Compound & Symmetry & Case & Functional & Remark & Change in the rigid work of separation per Ru atom (from the pure crystal's) [eV] & Peak traction (in rigid separation, estimated at r2SCAN's peak opening) [GPa] & Relative change in the peak traction (from the pure crystal's, estimated at r2SCAN's peak opening) [%] \\
\hline
CoSi$_2$ & Fm-3m, cubic & (111) cleavage through a layer of substitutional Ru on Co sites, CaF2-type structure, Ru areal density 2.05 nm⁻² or 1 per 4 in-plane primitive cells, neutral supercell, cut between layers spaced 1.53 Å, Si outermost on both faces & r2SCAN+rVV10 on r2SCAN geometries & not checked against measurements & -0.39 & 30.5 & -4.3 \\